DFT results

compound & space group & method & result \\
\hline
trigonal AlTaGe & P3$_2$12, no. 153 & DFT (r2SCAN) & mean atomic volume 16.1 Å3/atom \\
sulvanite-type copper tantalum selenide & P$\bar{4}$3m, no. 215 & DFT (r2SCAN) & high-frequency dielectric constant ε$_∞$ (r2SCAN) 6.80 \\
cubic InNi$_4$Zr & F$\bar{4}$3m, no. 216 & DFT (r2SCAN) & mean atomic volume 13.5 Å3/atom \\
monoclinic Zn$_2$TeO$_5$ & C2/c, no. 15 & DFT (r2SCAN) & mean atomic volume 11.2 Å3/atom \\